| Compound | Space group | System | Theory | Calculated minimum direct band gap [eV] |
|---|---|---|---|---|
| AlBN2 | Pmn21 | +1% biaxial strain in the (100) plane | HSE06 hybrid DFT | 6.074 |